{"formula": "lonsdaleite (C)", "sg": "P63/mmc", "case": "-2% biaxial strain in the (0001) plane", "xc": "DFT-PBEsol", "remark": "without LO-TO splitting", "highest zone-center phonon frequency [cm-1]": 1384, "observed": "unstrained C (diamond, Fd-3m): highest zone-centre phonon = 1332 cm⁻¹ (single crystal, T2g, Raman)"}
{"formula": "alpha-Si3N4", "case": "uniaxial strain ∥ [11-20]: -1.5%, transverse dimensions constant", "xc": "DFT-PBEsol", "mean electron effective mass [m_e]": 0.68, "observed": "Si3N4 (amorphous): electron mass = 0.5 m_e (film, approximate value)"}
{"formula": "orthorhombic CsPbBr3", "sg": "Pnma", "case": "-2.4% biaxial strain in the (001) plane", "xc": "DFT-PBEsol", "longest distance from Br to its first shell of neighbours [Å]": 3.188, "strain normal to the (001) plane [%]": 2.206}
{"formula": "Mo3ReS6Se2", "sg": "P3m1, trigonal", "xc": "rev-vdW-DF2", "density of states within about 0.4 eV of the Fermi level [states/eV per atom]": 0.265}
{"formula": "ordered Ta0.5Nb0.5P", "sg": "Imm2, orthorhombic", "case": "Imm2 ordering, 50% unlike pairs", "xc": "DFT (LDA)", "volume [Å³/atom]": 15.3}
{"formula": "ZrS2", "case": "sheet, +1.5% uniaxial strain along a shortest lattice vector", "xc": "WC", "ionization energy [eV]": 6.38}
{"formula": "Cs4RhCuC4", "sg": "P-3m1, trigonal", "xc": "DFT-PBE", "remark": "doubtful", "hole mass (harmonic mean over directions) [m_e]": 0.785}
{"formula": "1T-GeSe2", "sg": "P-3m1", "case": "on the lattice of SnSe2", "xc": "optB88-vdW", "calculated band gap [eV]": 0.00, "observed": "unstrained GeSe2 (amorphous): optical gap = 2.2 eV (optical absorption)"}
{"formula": "HfSi2C2Sn", "sg": "P3m1, trigonal", "xc": "DFT-r2SCAN", "density of states within about 0.4 eV of the Fermi level [states/eV per atom]": 0.275}
{"formula": "MgGeO2", "sg": "P3m1, trigonal", "xc": "DFT-PBE", "volume [Å³/atom]": 15.5}
{"formula": "Ti4AlC2As", "sg": "P-6m2, hexagonal", "xc": "optB88-vdW", "density of states within about 0.2 eV of the Fermi level [states/eV per atom]": 0.597}
{"formula": "ordered Hf0.5Ti0.5O2", "sg": "P-4m2, tetragonal", "case": "in the HfZrO4 lattice", "xc": "GW (G0W0@PBE)", "calculated band gap [eV]": 3.42, "observed": "Hf0.5Ti0.5O2 (orthorhombic, Pbcn): optical gap = 3.42 eV (film, as deposited, indirect allowed transition, XPS Hf:Ti 0.48:0.52, optical absorption)"}
{"formula": "TaV3Si3Ge", "sg": "Pm", "xc": "rSCAN", "calculated band gap [eV]": 0.00}
{"formula": "Nb2SeS", "sg": "P-6m2", "xc": "MACE-MPA-0 (machine-learned potential)", "volume [Å³/atom]": 16.6}
{"formula": "SnCd2Se2Te", "sg": "P3m1", "xc": "rev-vdW-DF2", "density [g/cm³]": 6.689, "mean distance to the nearest neighbour [Å]": 2.919, "lattice constant a [Å]": 4.199, "lattice constant c [Å]": 10.23, "mean distance from the Cd site to its 6 nearest neighbours [Å]": 2.922}
{"formula": "ordered Ga0.5Al0.5Bi", "sg": "P-4m2, tetragonal", "case": "-2% uniaxial strain parallel to [001]", "xc": "DFT-PBE", "lowest optical phonon at the zone centre (negative if imaginary) [cm⁻¹]": 33.73}
{"formula": "ordered In0.25Al0.75As", "sg": "R3m, rhombohedral", "case": "ε_biax = +1.6% in the (0001) plane", "xc": "optB88-vdW", "mean electron effective mass [m_e]": 0.06}
{"formula": "In3Ga3PAs5", "sg": "Pmm2, orthorhombic", "xc": "PET-OMat-S (machine-learned potential)", "shear modulus (Hill average) [GPa]": 30.28, "Young's modulus (Hill average) [GPa]": 76.42, "Poisson's ratio (Hill average)": 0.262, "Vickers hardness (empirical estimate) [GPa]": 4.572, "longitudinal speed of sound in a polycrystal [km/s]": 4.299, "transverse speed of sound in a polycrystal [km/s]": 2.441}
{"formula": "ZnIn2SiO6", "sg": "P-6m2, hexagonal", "xc": "MACE-MPA-0 (machine-learned potential)", "formation energy [eV/atom]": -1.82}
{"formula": "Si2CGe", "sg": "P-4m2, tetragonal", "case": "ε_biax = +2% in the (001) plane", "xc": "SCAN", "density of states within about 0.2 eV of the Fermi level [states/eV per atom]": 0.106}
{"formula": "CuNiSeTe", "sg": "R3m, rhombohedral", "case": "at p = 8 GPa", "xc": "DFT-PBE", "density of states within about 0.2 eV of the Fermi level [states/eV per atom]": 0.579, "mean Fermi velocity [10⁵ m/s]": 5.766}
{"formula": "CrSn2", "sg": "Fddd, orthorhombic", "xc": "DFT-PBEsol", "remark": "not the ground state; doubtful: it includes the strain energy of another functional's geometry", "formation energy [eV/atom]": 0.12}
{"formula": "HfSnS2Se2", "sg": "P3m1, trigonal", "xc": "rev-vdW-DF2", "volume [Å³/atom]": 24.1}
{"formula": "Mg6CuSn", "sg": "Amm2, orthorhombic", "case": "ε_biax = +1% in the (001) plane", "xc": "DFT-PBE", "remark": "doubtful", "energy relative to the unstrained cell [meV/atom]": 1.028}
{"formula": "GaB2N3", "sg": "C2/m, monoclinic", "xc": "DFT-HSE06", "calculated band gap [eV]": 3.57}
{"formula": "MgSnS2", "case": "sheet", "xc": "HSE06@PBE", "remark": "doubtful", "electron affinity [eV]": 4.37}
{"formula": "ZnSe", "case": "ε_biax = +1% in the (001) plane", "xc": "PET-OMat-S+D3(BJ) (machine-learned potential)", "energy relative to the unstrained cell [meV/atom]": 1.023, "mean in-plane stress, positive in tension [GPa]": 0.723}
{"formula": "ordered Mg0.5Cd0.5Se0.75Te0.25", "sg": "Cm, monoclinic", "xc": "HSE06@PBE", "calculated band gap [eV]": 1.74}
{"formula": "B20 CoSi", "case": "ε_biax = +1% in the (001) plane", "xc": "PBEsol0", "calculated smallest direct gap [eV]": 0.802}
{"formula": "ZrGeTe", "sg": "P4/nmm, tetragonal", "case": "-2.4% uniaxial strain parallel to [001]", "xc": "DFT (LDA)", "remark": "without LO-TO splitting", "highest zone-center phonon frequency [cm-1]": 254}
{"formula": "InSe", "case": "sheet, strained +2% along both in-plane axes", "xc": "DFT-r2SCAN", "remark": "without LO-TO splitting", "highest zone-center phonon frequency [cm-1]": 221}
{"formula": "SrAl2TiO6", "sg": "I-42m, tetragonal", "xc": "SevenNet-l3i5 (machine-learned potential)", "lowest optical phonon at the zone centre (negative if imaginary) [cm⁻¹]": -266.1}